First-principles data

| Formula | Symmetry | Case | Theory | Wavenumber below which modes carry 50% of the heat in a polycrystal with 100 nm grains [cm⁻¹] | Wavenumber below which modes carry 90% of the heat in a polycrystal with 100 nm grains [cm⁻¹] |
|---|---|---|---|---|---|
| Ba7Ti2Nb4O21 | R-3m, No. 166 | at 300 K | r2SCAN | 65 | 271 |
| LaAl(PO4)2 | P-3, No. 147 | at 300 K | r2SCAN | 169 | 448 |
| Ba2GeSe2S2 | P2_1/m, No. 11 | at 300 K | r²SCAN+rVV10 | 38 | 97 |
| MnGa2WO8 | Cmmm, No. 65 | at 300 K | r²SCAN+U | 130 | 348 |
| SiSe2 (silicon diselenide) | P2_1/c, No. 14 | at 600 K | r²SCAN+rVV10 | 40 | 163 |
| Ca3FeRhO6 | R-3c, No. 167 | at 300 K | r²SCAN+U | 100 | 286 |
| NaP4N7 | C2/c | at 600 K | r2SCAN | 134 | 507 |
| Ca3Te2S | P-3m1 | at 600 K | r²SCAN+rVV10 | 63 | 153 |
| Cs2SiS3 | C2/m, No. 12 | at 300 K | r²SCAN+rVV10 | 30 | 101 |
| Bi2SiO5 (bismuth metasilicate) | C2/c, No. 15 | at 300 K | r2SCAN | 59 | 397 |
| Co4SnS8 | F-43m, No. 216 | at 300 K | r2SCAN | 73 | 185 |
| SrMnO(BO3) | Pnma | at 600 K | r²SCAN+U | 70 | 560 |
| Al2SiO4F2 | Pnma | at 300 K | r2SCAN | 149 | 374 |
| AgScW2O8 | C2/c, No. 15 | at 600 K | r2SCAN | 62 | 709 |
| BiCoRuO6 | P312, No. 149 | at 600 K | r²SCAN+U | 80 | 317 |
| double perovskite Ba2ScTaO6 | - | at 300 K | r2SCAN | 123 | 312 |
| Na5Gd4Si4O16F | I-4, No. 82 | at 300 K | r2SCAN | 53 | 255 |
| ErCuS2 | Pnma | at 300 K | r2SCAN | 45 | 124 |
| ZrIrBi | F-43m | at 300 K | r2SCAN | 70 | 132 |
| In2S5 | Cc, No. 9 | at 300 K | r²SCAN+rVV10 | 46 | 124 |
| AgHf2TeO8 | Cmmm, No. 65 | at 600 K | r2SCAN | 95 | 289 |
| MgFe3Cr8O16 | P-4m2, No. 115 | at 300 K | r²SCAN+U | 93 | 267 |
| Ta2VO6 | C2/m, No. 12 | at 600 K | r²SCAN+U | 79 | 486 |
| Mo2Si4O7(PO4)4 | P-1, No. 2 | at 300 K | r²SCAN+U | 105 | 397 |